Q: What does ωB97M-V/SMD//B3LYP-D4 give for the aqueous oxidation of the Si-Si bond of SiH2(OH)-Si(OH)3 (a cluster model of silicon) by H2O2 (3 further explicit waters, etchant at 1 mol/L, multistep oxidation) (remark: this method missed its lab check)?
A: The electronic energy of the reactant complex relative to the separated reactants is -51.3 kJ/mol, the electronic energy of the first transition state relative to the separated reactants (Si-O forms and 2 H transfers) is 11.3 kJ/mol, the electronic energy of the intermediate relative to the separated reactants (adduct) is 6.8 kJ/mol, the electronic energy of the second transition state relative to the separated reactants (Si-O forms, Si-Si breaks, O-O breaks and H transfer) is 21.8 kJ/mol and the electronic energy of the product complex relative to the separated reactants is -647.2 kJ/mol.

Q: What does ωB97M-V/SMD//B3LYP-D4 give for the aqueous cleavage of the Sn-O bond of Sn(OH)3-OIn(OH)2(H2O) (a cluster model of an oxide of In, Ga, Zn or Sn, such as IGZO or ITO) by F⁻ (3 extra explicit H2O, [etchant] = 1 M, incoming ligand coordinates to the metal first) (remark: this method missed its lab check; includes the metal's uptake of water; the metal may hold too few waters; forms with a further bridge, which can be much lower, were left out)?
A: The electronic energy of the reactant complex relative to the separated reactants is -149.8 kJ/mol, the electronic energy of the first transition state relative to the separated reactants (Sn-F forms) is -128.5 kJ/mol, the electronic energy of the intermediate relative to the separated reactants (with the bond whole and a new group other than water on the metal) is -184.4 kJ/mol, the electronic energy of the second transition state relative to the separated reactants (Sn-O breaks) is -140.6 kJ/mol and the electronic energy of the product complex relative to the separated reactants is -142.0 kJ/mol.

Q: What does ωB97M-V/SMD//B3LYP-D4 give for the aqueous cleavage of the Ge-Ge bond of GeH2(GeH3)-GeH3 (a cluster model of germanium) by HO2⁻ (keeping its O-O bond) (3 additional explicit water molecules, 1 M etchant, direct pathway without adduct formation) (remark: this method missed its lab check)?
A: The electronic energy of the reactant complex relative to the separated reactants is -26.6 kJ/mol, the electronic energy of the intermediate relative to the separated reactants (with the bond broken and a new group on the center) is 33.8 kJ/mol, the electronic energy of the second transition state relative to the separated reactants (H transfer) is 66.4 kJ/mol and the electronic energy of the product complex relative to the separated reactants is -2.9 kJ/mol.

Q: What does ωB97M-V/SMD//B3LYP-D4 give for NH2OH-induced Ga-O bond rupture in the Ga(OH)2(H2O)-OGa(OH)2(H2O) cluster model of Ga2O3 in aqueous media with the reagent's O as the donor atom (3 extra explicit H2O, [etchant] = 1 M, incoming ligand coordinates to the metal first) (remark: this method missed its lab check; includes the metal's uptake of water; the metal may hold too few waters; forms with a further bridge, which can be much lower, were left out)?
A: The electronic energy of the reactant complex relative to the separated reactants is -91.2 kJ/mol, the electronic energy of the first transition state relative to the separated reactants (Ga-O forms and H transfer) is -50.5 kJ/mol, the electronic energy of the first intermediate relative to the separated reactants (with the bond whole and a new group other than water on the metal) is -75.5 kJ/mol, the electronic energy of the second transition state relative to the separated reactants (2 H transfers) is -52.6 kJ/mol, the electronic energy of the second intermediate relative to the separated reactants (with the bond whole and a new group other than water on the metal) is -98.6 kJ/mol and the electronic energy of the third transition state relative to the separated reactants (Ga-O breaks) is -67.1 kJ/mol.

Q: What does ωB97M-V/SMD//B3LYP-D4 give for the aqueous oxidation of the In-As bond of In(OH)2(H2O)-AsH2 (a cluster model of InAs) by H2O2 with H3O⁺ (3 further explicit waters, etchant at 1 mol/L, its parts already together, multistep oxidation) (remark: this method missed its lab check; includes the metal's uptake of water; the metal may hold too few waters)?
A: The electronic energy of the reactant complex relative to the separated reactants is -130.5 kJ/mol, the electronic energy of the first intermediate relative to the separated reactants (with the bond whole and no new group other than water on the metal after the oxidant has split) is -372.6 kJ/mol, the electronic energy of the second transition state relative to the separated reactants (2 H transfers) is -355.4 kJ/mol, the electronic energy of the second intermediate relative to the separated reactants (with the bond whole and no new group other than water on the metal after the oxidant has split) is -389.0 kJ/mol, the electronic energy of the third transition state relative to the separated reactants (In-O forms) is -372.3 kJ/mol and the electronic energy of the third intermediate relative to the separated reactants (with the bond whole and a new group other than water on the metal after the oxidant has split) is -388.7 kJ/mol.

Q: What does ωB97M-V/SMD//B3LYP-D4 give for the attack of HF2⁻ on Si(OH)3-C(SiH3)3 (a cluster representing SiC or SiCO) with Si–C cleavage in water (3 extra explicit H2O, [etchant] = 1 M, associative pathway) (remark: this method missed its lab check)?
A: The electronic energy of the reactant complex relative to the separated reactants is -61.6 kJ/mol, the electronic energy of the first transition state relative to the separated reactants (Si-F forms) is -10.3 kJ/mol, the electronic energy of the first intermediate relative to the separated reactants (adduct) is -38.2 kJ/mol, the electronic energy of the second transition state relative to the separated reactants (Si-C breaks) is 19.2 kJ/mol, the electronic energy of the second intermediate relative to the separated reactants (with the bond broken and a new group on the center) is 8.1 kJ/mol and the electronic energy of the third transition state relative to the separated reactants (3 H transfers) is 17.7 kJ/mol.

Q: What does ωB97M-V/SMD//B3LYP-D4 give for the aqueous cleavage of the Si-H bond of Si-H on the dimer of a nine-atom cage cut from Si(100) and capped with H (a cluster model of silicon) by water (3 further explicit waters, in pure water, associative path) (remark: this method missed its lab check)?
A: The electronic energy of the reactant complex relative to the separated reactants is -21.6 kJ/mol, the electronic energy of the first transition state relative to the separated reactants (Si-O forms and 2 H transfers) is 71.3 kJ/mol, the electronic energy of the intermediate relative to the separated reactants (adduct) is 69.5 kJ/mol, the electronic energy of the second transition state relative to the separated reactants (Si-H breaks and 2 H transfers) is 100.9 kJ/mol and the electronic energy of the product complex relative to the separated reactants is -43.5 kJ/mol.

Task: estimate the ωB97M-V/SMD//B3LYP-D4 result for the aqueous cleavage of the Si-O bond of Si(CH3)3-OSiH3 (a cluster model of a low-k organosilicate) by HF2⁻ with NH4⁺ (3 further explicit waters, etchant at 1 mol/L, its parts already together, direct path with no adduct) (remark: this method missed its lab check).
Answer: electronic energy of the reactant complex relative to the separated reactants -20.0 kJ/mol, electronic energy of the transition state relative to the separated reactants (Si-F forms, Si-O breaks and H transfer) 24.8 kJ/mol and electronic energy of the product complex relative to the separated reactants -31.5 kJ/mol

Q: What does ωB97M-V/SMD//B3LYP-D4 give for the attack of aqueous HF2⁻, accompanied by NH4⁺, that breaks the Ge–Ge bond of the Ge cluster model Ge(GeH3)(OH)2-GeH3 (with 3 extra waters treated explicitly, 1 mol L⁻¹ preassembled etchant, direct pathway involving no adduct) (remark: this method missed its lab check)?
A: The electronic energy of the reactant complex relative to the separated reactants is -50.4 kJ/mol, the electronic energy of the first transition state relative to the separated reactants (Ge-F forms and Ge-Ge breaks) is 54.5 kJ/mol, the electronic energy of the intermediate relative to the separated reactants (with the bond broken and a new group on the center) is 51.5 kJ/mol, the electronic energy of the second transition state relative to the separated reactants (H transfer) is 59.8 kJ/mol and the electronic energy of the product complex relative to the separated reactants is -50.6 kJ/mol.

Task: estimate the ωB97M-V/SMD//B3LYP-D4 result for the aqueous cleavage of the In-O bond of In(OH)2(H2O)-OSn(OH)3 (a cluster model of an oxide of In, Ga, Zn or Sn, such as IGZO or ITO) by H2O2 (keeping its O-O bond) (3 further explicit waters, etchant at 1 mol/L, a path on which the metal first binds the new group) (remark: this method missed its lab check; includes the metal's uptake of water; the metal may hold too few waters; forms with a further bridge, which can be much lower, were left out).
Answer: electronic energy of the reactant complex relative to the separated reactants -147.3 kJ/mol, electronic energy of the first transition state relative to the separated reactants (In-O forms) -137.7 kJ/mol, electronic energy of the first intermediate relative to the separated reactants (with the bond whole and a new group other than water on the metal) -147.2 kJ/mol, electronic energy of the second transition state relative to the separated reactants (2 H transfers) -120.7 kJ/mol, electronic energy of the second intermediate relative to the separated reactants (with the bond whole and a new group other than water on the metal) -153.5 kJ/mol and electronic energy of the third transition state relative to the separated reactants (In-O breaks) -117.3 kJ/mol

Task: estimate the ωB97M-V/SMD//B3LYP-D4 result for the aqueous cleavage of the Si-N bond of Si(CH3)(OH)2-NHSiH3 (a cluster model of SiCN) by HF (3 further explicit waters, etchant at 1 mol/L, associative path) (remark: this method missed its lab check).
Answer: electronic energy of the reactant complex relative to the separated reactants -38.8 kJ/mol, electronic energy of the first transition state relative to the separated reactants (Si-F forms) -14.6 kJ/mol, electronic energy of the intermediate relative to the separated reactants (adduct) -71.6 kJ/mol, electronic energy of the second transition state relative to the separated reactants (Si-N breaks) -62.7 kJ/mol and electronic energy of the product complex relative to the separated reactants -93.2 kJ/mol

Task: estimate the ωB97M-V/SMD//B3LYP-D4 result for the aqueous SiH3-Br + H2O reaction (Si–Br cleavage assisted by HF) (3 extra explicit H2O, [etchant] = 1 M, associative pathway) (remark: this method missed its lab check).
Answer: electronic energy of the reactant complex relative to the separated reactants -19.6 kJ/mol, electronic energy of the intermediate relative to the separated reactants (adduct) -34.6 kJ/mol, electronic energy of the second transition state relative to the separated reactants (Si-Br breaks and 2 H transfers) -26.8 kJ/mol and electronic energy of the product complex relative to the separated reactants -61.1 kJ/mol

Task: estimate the ωB97M-V/SMD//B3LYP-D4 result for the breaking of the Si-O bond in a cluster model of SiO2, Si(OSiH3)F2-OSiH3, on reaction with HF in the aqueous phase (6 extra explicit H2O, [etchant] = 1 M, associative pathway) (remark: this method missed its lab check).
Answer: electronic energy of the reactant complex relative to the separated reactants -33.9 kJ/mol, electronic energy of the first transition state relative to the separated reactants (Si-F forms) -39.4 kJ/mol, electronic energy of the first intermediate relative to the separated reactants (adduct) -72.1 kJ/mol, electronic energy of the second transition state relative to the separated reactants (Si-O forms) -38.3 kJ/mol, electronic energy of the second intermediate relative to the separated reactants (adduct) -62.3 kJ/mol and electronic energy of the third transition state relative to the separated reactants (H transfer) -41.5 kJ/mol

Q: What does ωB97M-V/SMD//B3LYP-D4 give for the aqueous cleavage of the Si-O bond of Si(OH)2F-OSi(OH)3 (a cluster model of SiO2) by H2F3⁻ (3 further explicit waters, etchant at 1 mol/L, associative path) (remark: this method missed its lab check)?
A: The electronic energy of the reactant complex relative to the separated reactants is -82.9 kJ/mol, the electronic energy of the first transition state relative to the separated reactants (Si-F forms and 2 H transfers) is -63.6 kJ/mol, the electronic energy of the first intermediate relative to the separated reactants (adduct) is -86.8 kJ/mol, the electronic energy of the second transition state relative to the separated reactants (H transfer) is -63.3 kJ/mol, the electronic energy of the second intermediate relative to the separated reactants (adduct) is -69.7 kJ/mol and the electronic energy of the third transition state relative to the separated reactants (Si-O breaks) is -64.9 kJ/mol.

Q: What does ωB97M-V/SMD//B3LYP-D4 give for aqueous Si-N bond rupture in the Si(OSiH3)3-NHSiH3 cluster model of Si oxynitride with HF2⁻ as the etching species (3 extra explicit H2O, [etchant] = 1 M, associative pathway) (remark: this method missed its lab check)?
A: The electronic energy of the reactant complex relative to the separated reactants is -37.7 kJ/mol, the electronic energy of the first transition state relative to the separated reactants (Si-F forms) is -33.2 kJ/mol, the electronic energy of the first intermediate relative to the separated reactants (adduct) is -53.8 kJ/mol, the electronic energy of the second transition state relative to the separated reactants (H transfer) is -35.8 kJ/mol, the electronic energy of the second intermediate relative to the separated reactants (adduct) is -74.1 kJ/mol and the electronic energy of the third transition state relative to the separated reactants (Si-N breaks) is -45.9 kJ/mol.

Q: What does ωB97M-V/SMD//B3LYP-D4 give for the aqueous GeH2(OH)-SiH3 + F⁻ reaction (Ge–Si cleavage, SiGe cluster model) (3 extra explicit H2O, [etchant] = 1 M, associative pathway) (remark: this method missed its lab check)?
A: The electronic energy of the reactant complex relative to the separated reactants is -40.9 kJ/mol, the electronic energy of the first intermediate relative to the separated reactants (adduct) is -25.7 kJ/mol, the electronic energy of the second intermediate relative to the separated reactants (with the bond broken and a new group on the center) is 69.4 kJ/mol, the electronic energy of the third intermediate relative to the separated reactants (with the bond broken and a new group on the center) is 65.6 kJ/mol, the electronic energy of the fourth transition state relative to the separated reactants (H transfer) is 79.4 kJ/mol and the electronic energy of the product complex relative to the separated reactants is -40.0 kJ/mol.

Q: What does ωB97M-V/SMD//B3LYP-D4 give for Si-Si oxidation in the Si(SiH3)(OH)F-SiH3 silicon cluster model by H2O2(aq) (multistep oxidation in 1 M etchant with 3 extra explicit solvent waters) (remark: this method missed its lab check)?
A: The electronic energy of the reactant complex relative to the separated reactants is -31.6 kJ/mol, the electronic energy of the first transition state relative to the separated reactants (Si-O forms and H transfer) is -8.7 kJ/mol, the electronic energy of the intermediate relative to the separated reactants (adduct) is -13.8 kJ/mol, the electronic energy of the second transition state relative to the separated reactants (Si-O forms, Si-Si breaks, O-O breaks and H transfer) is 31.6 kJ/mol and the electronic energy of the product complex relative to the separated reactants is -590.3 kJ/mol.

Q: What does ωB97M-V/SMD//B3LYP-D4 give for the cleavage of the Ge–H bond in the germanium cluster model GeH(GeH3)2–H by HCl in aqueous solution (with 3 extra waters treated explicitly, 1 mol L⁻¹ preassembled etchant, direct pathway involving no adduct) (remark: this method missed its lab check)?
A: The electronic energy of the reactant complex relative to the separated reactants is -25.5 kJ/mol, the electronic energy of the transition state relative to the separated reactants (Ge-Cl forms, Ge-H breaks and 2 H transfers) is 72.4 kJ/mol and the electronic energy of the product complex relative to the separated reactants is -28.7 kJ/mol.

Task: estimate the ωB97M-V/SMD//B3LYP-D4 result for the breaking of the Si-C bond in a cluster model of SiC or SiCO, Si(CH2SiH3)(OH)2-CH2SiH3, through acid hydrolysis with H3O⁺ in water (3 additional explicit water molecules, 1 M etchant, direct pathway without adduct formation) (remark: this method missed its lab check; probably too high, as the hydronium must stay beside the bond).
Answer: electronic energy of the reactant complex relative to the separated reactants -39.7 kJ/mol, electronic energy of the first transition state relative to the separated reactants (H transfer) 93.4 kJ/mol, electronic energy of the intermediate relative to the separated reactants (with the bond whole) 66.2 kJ/mol and electronic energy of the product complex relative to the separated reactants -113.9 kJ/mol

Q: What does ωB97M-V/SMD//B3LYP-D4 give for aqueous Ge–H oxidation of germanium, modeled as a GeH2(GeH3)-H cluster, with H2O2 as the oxidant (one-step oxidation pathway at c_etchant = 1 M, model with 3 additional explicit H₂O) (remark: this method missed its lab check)?
A: The electronic energy of the reactant complex relative to the separated reactants is -18.8 kJ/mol and the electronic energy of the product complex relative to the separated reactants is -392.4 kJ/mol.

Q: What does ωB97M-V/SMD//B3LYP-D4 give for the aqueous cleavage of the Si-Si bond of Si(OH)F-Si on an edge of a ten-atom cage cut from silicon and capped with H, as on a (100) face (a cluster model of silicon) by HF (3 further explicit waters, etchant at 1 mol/L, associative path) (remark: this method missed its lab check)?
A: The electronic energy of the reactant complex relative to the separated reactants is -37.3 kJ/mol, the electronic energy of the first transition state relative to the separated reactants (Si-F forms and 2 H transfers) is -23.1 kJ/mol, the electronic energy of the first intermediate relative to the separated reactants (adduct) is -40.9 kJ/mol, the electronic energy of the second transition state relative to the separated reactants (Si-Si breaks) is -7.3 kJ/mol, the electronic energy of the second intermediate relative to the separated reactants (with the bond broken and a new group on the center) is -11.2 kJ/mol and the electronic energy of the third transition state relative to the separated reactants (2 H transfers) is -0.6 kJ/mol.

Task: estimate the ωB97M-V/SMD//B3LYP-D4 result for the aqueous oxidation of the Ga-As bond of Ga(OH)2(H2O)-AsH2 (a cluster model of GaAs) by H2O2 (3 further explicit waters, etchant at 1 mol/L, multistep oxidation) (remark: this method missed its lab check; includes the metal's uptake of water; the metal may hold too few waters).
Answer: electronic energy of the reactant complex relative to the separated reactants -74.1 kJ/mol, electronic energy of the first intermediate relative to the separated reactants (with the bond whole and no new group other than water on the metal after the oxidant has split) -313.9 kJ/mol, electronic energy of the second transition state relative to the separated reactants (2 H transfers) -298.7 kJ/mol, electronic energy of the second intermediate relative to the separated reactants (with the bond whole and no new group other than water on the metal after the oxidant has split) -346.6 kJ/mol, electronic energy of the third transition state relative to the separated reactants (Ga-O forms and Ga-As breaks) -316.0 kJ/mol and electronic energy of the product complex relative to the separated reactants -373.0 kJ/mol

Task: estimate the ωB97M-V/SMD//B3LYP-D4 result for the aqueous cleavage of the Si-N bond of Si(OSi(OH)3)(OH)2-NHSiH3 (a cluster model of nitride with silica on it) by F⁻ (3 extra explicit H2O, [etchant] = 1 M, associative pathway) (remark: this method missed its lab check).
Answer: electronic energy of the reactant complex relative to the separated reactants -80.8 kJ/mol, electronic energy of the first transition state relative to the separated reactants (Si-F forms) -62.6 kJ/mol, electronic energy of the first intermediate relative to the separated reactants (adduct) -80.4 kJ/mol, electronic energy of the second transition state relative to the separated reactants (2 H transfers) -32.9 kJ/mol, electronic energy of the second intermediate relative to the separated reactants (adduct) -71.1 kJ/mol and electronic energy of the third transition state relative to the separated reactants (Si-N breaks) -59.0 kJ/mol

Q: What does ωB97M-V/SMD//B3LYP-D4 give for the aqueous VO(OH)2-OVO(OH)2 + H2O2 reaction (V–O cleaved, etchant O–O bond preserved, V2O5 cluster model) (3 extra explicit H2O, [etchant] = 1 M, incoming ligand coordinates to the metal first) (remark: this method missed its lab check; includes the metal's uptake of water; the metal may hold too few waters; forms with a further bridge, which can be much lower, were left out)?
A: The electronic energy of the reactant complex relative to the separated reactants is -38.1 kJ/mol, the electronic energy of the first transition state relative to the separated reactants (V-O forms) is -24.5 kJ/mol, the electronic energy of the first intermediate relative to the separated reactants (with the bond whole and a new group other than water on the metal) is -41.2 kJ/mol, the electronic energy of the second transition state relative to the separated reactants (H transfer) is -30.9 kJ/mol, the electronic energy of the second intermediate relative to the separated reactants (with the bond whole and a new group other than water on the metal) is -47.3 kJ/mol and the electronic energy of the third transition state relative to the separated reactants (V-O forms and H transfer) is -27.5 kJ/mol.

Task: estimate the ωB97M-V/SMD//B3LYP-D4 result for the aqueous cleavage of the Si-N bond of Si(NH2)2F-NHSiH3 (a cluster model of silicon nitride) by H2O2 (keeping its O-O bond) (3 further explicit waters, etchant at 1 mol/L, associative path) (remark: this method missed its lab check).
Answer: electronic energy of the reactant complex relative to the separated reactants -39.5 kJ/mol, electronic energy of the first transition state relative to the separated reactants (Si-O forms) -20.7 kJ/mol, electronic energy of the first intermediate relative to the separated reactants (adduct) -37.4 kJ/mol, electronic energy of the second intermediate relative to the separated reactants (adduct) -17.5 kJ/mol, electronic energy of the third transition state relative to the separated reactants (2 H transfers) -16.0 kJ/mol and electronic energy of the third intermediate relative to the separated reactants (adduct) -95.9 kJ/mol

Q: What does ωB97M-V/SMD//B3LYP-D4 give for the rupture of the Si–O bond of SiF3-OB(OH)2 (a molecular model of borosilicate glass) by the OH⁻ anion in water (3 extra explicit H2O, [etchant] = 1 M, associative pathway) (remark: this method missed its lab check)?
A: The electronic energy of the reactant complex relative to the separated reactants is -80.0 kJ/mol, the electronic energy of the first transition state relative to the separated reactants (Si-O forms and H transfer) is -76.4 kJ/mol, the electronic energy of the first intermediate relative to the separated reactants (adduct) is -167.4 kJ/mol, the electronic energy of the second transition state relative to the separated reactants (Si-O forms) is -133.6 kJ/mol, the electronic energy of the second intermediate relative to the separated reactants (adduct) is -150.0 kJ/mol and the electronic energy of the third transition state relative to the separated reactants (Si-O breaks and 3 H transfers) is -103.6 kJ/mol.

Q: What does ωB97M-V/SMD//B3LYP-D4 give for the aqueous cleavage of the Ge-O bond of GeCl2(OH)-OGeH3 (a cluster model of GeO2) by F⁻ (3 further explicit waters, etchant at 1 mol/L, associative path) (remark: this method missed its lab check)?
A: The electronic energy of the reactant complex relative to the separated reactants is -51.6 kJ/mol, the electronic energy of the first transition state relative to the separated reactants (Ge-F forms) is -46.3 kJ/mol, the electronic energy of the first intermediate relative to the separated reactants (adduct) is -87.7 kJ/mol, the electronic energy of the second transition state relative to the separated reactants (Ge-O forms) is -68.6 kJ/mol, the electronic energy of the second intermediate relative to the separated reactants (adduct) is -80.9 kJ/mol and the electronic energy of the third transition state relative to the separated reactants (3 H transfers) is -43.2 kJ/mol.

Q: What does ωB97M-V/SMD//B3LYP-D4 give for the aqueous-phase peracetic acid oxidation of the Ge-Si bond in a Ge(SiH3)2(OH)-SiH3 cluster representing SiGe (multistep oxidation in 1 M etchant with 3 extra explicit solvent waters) (remark: this method missed its lab check)?
A: The electronic energy of the reactant complex relative to the separated reactants is -39.2 kJ/mol, the electronic energy of the intermediate relative to the separated reactants (with the bond whole) is -6.8 kJ/mol, the electronic energy of the second transition state relative to the separated reactants (Ge-O forms, Ge-Si breaks and O-O breaks) is 11.8 kJ/mol and the electronic energy of the product complex relative to the separated reactants is -494.0 kJ/mol.

Q: What does ωB97M-V/SMD//B3LYP-D4 give for Ge-H bond cleavage in GeH(SiH3)(OH)-H (a cluster model of SiGe) by F⁻ in aqueous solution (3 extra explicit H2O, [etchant] = 1 M, associative pathway) (remark: this method missed its lab check)?
A: The electronic energy of the reactant complex relative to the separated reactants is -39.5 kJ/mol, the electronic energy of the first intermediate relative to the separated reactants (adduct) is -26.8 kJ/mol, the electronic energy of the second intermediate relative to the separated reactants (with the bond broken and a new group on the center) is 86.5 kJ/mol, the electronic energy of the third transition state relative to the separated reactants (H transfer) is 99.1 kJ/mol and the electronic energy of the product complex relative to the separated reactants is -21.5 kJ/mol.

Task: estimate the ωB97M-V/SMD//B3LYP-D4 result for the oxidation of the In–P bond in the InP cluster model In(OH)2(H2O)-PH2 by Br2 in aqueous solution (3 further explicit waters, etchant at 1 mol/L) (remark: this method missed its lab check; includes the metal's uptake of water; the metal may hold too few waters).
Answer: electronic energy of the reactant complex relative to the separated reactants -63.0 kJ/mol and electronic energy of the product complex relative to the separated reactants -376.8 kJ/mol

Q: What does ωB97M-V/SMD//B3LYP-D4 give for the aqueous cleavage of the Si-O bond of Si(CH3)2-O in the ring Si(CH3)2O(SiH2O)2 (a cluster model of a low-k organosilicate) by acid hydrolysis with H3O⁺ (3 additional explicit water molecules, 1 M etchant, direct pathway without adduct formation) (remark: this method missed its lab check; probably too high, as the hydronium must stay beside the bond)?
A: The electronic energy of the reactant complex relative to the separated reactants is -31.3 kJ/mol, the electronic energy of the transition state relative to the separated reactants (Si-O forms, Si-O breaks and 2 H transfers) is 37.7 kJ/mol and the electronic energy of the product complex relative to the separated reactants is -29.6 kJ/mol.

Q: What does ωB97M-V/SMD//B3LYP-D4 give for F⁻-induced Si–Si bond scission in the silicon model cluster Si(SiH3)(OH)F–SiH3 in water (3 extra explicit H2O, [etchant] = 1 M, associative pathway) (remark: this method missed its lab check)?
A: The electronic energy of the reactant complex relative to the separated reactants is -50.0 kJ/mol, the electronic energy of the first transition state relative to the separated reactants (Si-F forms) is -57.8 kJ/mol, the electronic energy of the first intermediate relative to the separated reactants (adduct) is -73.6 kJ/mol, the electronic energy of the second transition state relative to the separated reactants (Si-Si breaks) is -27.4 kJ/mol, the electronic energy of the second intermediate relative to the separated reactants (with the bond broken and a new group on the center) is -34.0 kJ/mol and the electronic energy of the third transition state relative to the separated reactants (2 H transfers) is -8.9 kJ/mol.